Computed values

Within PBE0@PBE, the (110) surface of GeSiO4 (C2221) (10.0 Å film) is found to have an ionization potential of 9.8 eV. The (100) facet of ordered PbS0.5Se0.5 (Pmn21) (6.4 Å film) was studied in GGA-PBEsol, where its ionization potential equals 4.5 eV. Within GGA-PBEsol, the (11-20) surface of Cs2PtC2 (P-3m1) (5.8 Å film) is found to have an ionization potential of 1.0 eV. Within GGA-PBE, a 2D sheet of ordered W0.5Mo0.5Te2 (C2/m) (2 layers) is found to have an ionization potential of 4.7 eV. The (100) surface of InGa2Sb3 (I-4m2) (8.8 Å film) was studied in GGA-PBEsol, where its ionization potential equals 4.5 eV. Within GGA-PBE, the (11-20) facet of ordered Mg0.5Zn0.5O (R3m) (4.9 Å film) is found to have an ionization potential of 5.5 eV. Within DFT-LDA, the (001) facet of MgO3Si (C2/m) (22.1 Å film) is found to have an ionization potential of 6.3 eV. A sheet of GeBiGaSe4 was studied in optB88-vdW, where its ionization potential equals 5.6 eV.